Task: estimate the optB88-vdW result for 4H-ZnS (P6_3mc) ([1-100], [11-20] shear strain component = +2.25%).
Answer: energy difference ΔE with respect to the unstrained lattice 1.026 meV/atom and σ_shear 0.707 GPa

Q: What does PET-MAD-S 1.6 (machine-learned potential) give for CaO (P63/mmc) (-0.75% biaxial strain in the (0001) plane)?
A: The energy difference ΔE with respect to the unstrained lattice is 1.288 meV/atom and the average in-plane stress (σxx + σyy)/2 (tensile > 0) is -2.018 GPa.

Task: estimate the PET-OMat-S (machine-learned potential) result for CaCo2O6 (P-31m) (under uniaxial strain of +1.5% in the [11-20] direction).
Answer: energy difference ΔE with respect to the unstrained lattice 1.009 meV/atom and σ (uniaxial, tension positive) 1.720 GPa

Q: What does vdW-DF2 give for SrLaPSe (R3m) (+1.6% biaxial strain parallel to (0001))?
A: The energy difference ΔE with respect to the unstrained lattice is 4.758 meV/atom and the average in-plane stress (σxx + σyy)/2 (tensile > 0) is 1.496 GPa.

Q: What does DFT (PBEsol) give for γ-TeO2 (P212121) (-3.6% uniaxial strain along [100], other dimensions held)?
A: The energy difference ΔE with respect to the unstrained lattice is 3.193 meV/atom and the σ (uniaxial, tension positive) is -1.900 GPa.

Q: What does DFT (r2SCAN) give for RbTlCuAuI4 (C2) (under uniaxial strain of -0.5% in the [100] direction)?
A: The energy difference ΔE with respect to the unstrained lattice is 0.068 meV/atom and the σ (uniaxial, tension positive) is -0.106 GPa.

Q: What does MACE-MPA-0+D3(BJ) (machine-learned potential) give for hexagonal-diamond Ge ([0001], [11-20] shear strain component = +3%)?
A: The energy difference ΔE with respect to the unstrained lattice is 2.698 meV/atom and the σ_shear is 1.248 GPa.

Task: estimate the PET-OMat-S (machine-learned potential) result for Sc2HfN (Immm) (-2.4% biaxial strain parallel to (001)).
Answer: energy difference ΔE with respect to the unstrained lattice 18.69 meV/atom and average in-plane stress (σxx + σyy)/2 (tensile > 0) -7.178 GPa

Task: estimate the DFT (r2SCAN) result for AlSb (F-43m) (under biaxial strain of +2.4% in the (110) plane, other dimensions fixed).
Answer: energy difference ΔE with respect to the unstrained lattice 13.77 meV/atom and average in-plane stress (σxx + σyy)/2 (tensile > 0) 2.951 GPa

Task: estimate the DFT (r2SCAN) result for GaBP2 (P-4m2) (-0.5% uniaxial strain along [001]).
Answer: energy difference ΔE with respect to the unstrained lattice 0.259 meV/atom and σ (uniaxial, tension positive) -1.005 GPa

Q: What does DFT (r2SCAN) give for CaZn7O8 (P3m1) (+1.5% biaxial strain parallel to (10-10))?
A: The energy difference ΔE with respect to the unstrained lattice is 2.740 meV/atom and the average in-plane stress (σxx + σyy)/2 (tensile > 0) is 2.377 GPa.

Q: What does DFT (r2SCAN) give for SiCN2 (Pmn2_1) (under biaxial strain of +3% in the (001) plane, other dimensions fixed)?
A: The energy difference ΔE with respect to the unstrained lattice is 26.83 meV/atom and the average in-plane stress (σxx + σyy)/2 (tensile > 0) is 15.84 GPa.

Task: estimate the MS-B86bl result for AgAlSiSe4 (I-4) (under uniaxial strain of +1% in the [001] direction).
Answer: energy difference ΔE with respect to the unstrained lattice 0.205 meV/atom and σ (uniaxial, tension positive) 0.281 GPa

Task: estimate the DFT (PBEsol) result for antifluorite Li2O (-3% biaxial strain parallel to (110)).
Answer: energy difference ΔE with respect to the unstrained lattice 10.54 meV/atom and average in-plane stress (σxx + σyy)/2 (tensile > 0) -6.662 GPa

Task: estimate the DFT (r2SCAN) result for Lu2BiAsO8 (C2) (+2.4% biaxial strain in the (001) plane, other dimensions held).
Answer: energy difference ΔE with respect to the unstrained lattice 13.87 meV/atom and average in-plane stress (σxx + σyy)/2 (tensile > 0) 7.192 GPa

Task: estimate the DFT (r2SCAN) result for K3F2Br (Immm) (+3% uniaxial strain along [100]).
Answer: energy difference ΔE with respect to the unstrained lattice 1.471 meV/atom and σ (uniaxial, tension positive) 0.616 GPa

Q: What does MACE-MPA-0 (machine-learned potential) give for CdZn3O4 (P-4m2) (-1% uniaxial strain along [001])?
A: The energy difference ΔE with respect to the unstrained lattice is 0.210 meV/atom and the σ (uniaxial, tension positive) is -0.488 GPa.

Q: What does DFT (PBEsol) give for zircon-type HfSiO4 (+1% biaxial strain parallel to (110))?
A: The energy difference ΔE with respect to the unstrained lattice is 2.227 meV/atom and the average in-plane stress (σxx + σyy)/2 (tensile > 0) is 3.291 GPa.

Task: estimate the r2SCAN+D3(BJ) result for SnS2 (R-3m) (under uniaxial strain of +4.5% in the [1-100] direction).
Answer: energy difference ΔE with respect to the unstrained lattice 16.45 meV/atom and σ (uniaxial, tension positive) 4.966 GPa

Q: What does DFT (r2SCAN) give for Rb2K2SeS (Pmn2_1) (under biaxial strain of +1% in the (010) plane, other dimensions fixed)?
A: The energy difference ΔE with respect to the unstrained lattice is 1.004 meV/atom and the average in-plane stress (σxx + σyy)/2 (tensile > 0) is 0.459 GPa.

Task: estimate the PBEsol+D3(BJ) result for chalcopyrite LiInTe2 (I-42d) (+2.4% biaxial strain in the (110) plane).
Answer: energy difference ΔE with respect to the unstrained lattice 4.931 meV/atom and average in-plane stress (σxx + σyy)/2 (tensile > 0) 1.162 GPa

Q: What does PET-OMat-S (machine-learned potential) give for ordered AlP0.5As0.5 (Pmc2_1) (under uniaxial strain of +0.5% in the [100] direction)?
A: The energy difference ΔE with respect to the unstrained lattice is 0.196 meV/atom and the σ (uniaxial, tension positive) is 0.564 GPa.

Task: estimate the DFT (r2SCAN) result for Ga3Al2BAs6 (P3m1) (+0.8% biaxial strain parallel to (0001)).
Answer: energy difference ΔE with respect to the unstrained lattice 1.484 meV/atom and average in-plane stress (σxx + σyy)/2 (tensile > 0) 1.377 GPa

Task: estimate the r2SCAN+D3(BJ) result for spinel Si3N4 ([001], [110] shear strain component = +3.6%).
Answer: energy difference ΔE with respect to the unstrained lattice 12.06 meV/atom and σ_shear 13.12 GPa

Task: estimate the PET-MAD-S 1.6 (machine-learned potential) result for B2AsSb (R3m) (under uniaxial strain of -3% in the [1-100] direction).
Answer: energy difference ΔE with respect to the unstrained lattice 11.29 meV/atom and σ (uniaxial, tension positive) -7.478 GPa

Q: What does rVV10 give for LiHgBr3 (C2/m) (-1% biaxial strain parallel to (001))?
A: The energy difference ΔE with respect to the unstrained lattice is 0.488 meV/atom and the average in-plane stress (σxx + σyy)/2 (tensile > 0) is -0.271 GPa.

Task: estimate the DFT (PBEsol) result for Ga2Se2Te (I4_1md) (under uniaxial strain of -3% in the [001] direction).
Answer: energy difference ΔE with respect to the unstrained lattice 3.015 meV/atom and σ (uniaxial, tension positive) -1.155 GPa

Q: What does DFT (PBEsol) give for cubic RbMgCl3 (under biaxial strain of +1% in the (110) plane, other dimensions fixed)?
A: The energy difference ΔE with respect to the unstrained lattice is 1.026 meV/atom and the average in-plane stress (σxx + σyy)/2 (tensile > 0) is 0.799 GPa.

Task: estimate the DFT (r2SCAN) result for BaCN2 (R-3m) (-1% biaxial strain parallel to (0001)).
Answer: energy difference ΔE with respect to the unstrained lattice 1.125 meV/atom and average in-plane stress (σxx + σyy)/2 (tensile > 0) -0.719 GPa

Task: estimate the SevenNet-0 (machine-learned potential) result for V2CGe (P6_3/mmc) ([1-100], [11-20] shear strain component = +1.12%).
Answer: energy difference ΔE with respect to the unstrained lattice 0.170 meV/atom and σ_shear 0.408 GPa

Q: What does DFT (PBEsol) give for Cs2P2SO5 (Imm2) (+2% biaxial strain parallel to (001))?
A: The energy difference ΔE with respect to the unstrained lattice is 1.758 meV/atom and the average in-plane stress (σxx + σyy)/2 (tensile > 0) is 0.587 GPa.

Q: What does MS0 give for RbBe2F5 (C2) ([001], [010] shear strain component = +6.75%)?
A: The energy difference ΔE with respect to the unstrained lattice is 3.181 meV/atom and the σ_shear is 1.046 GPa.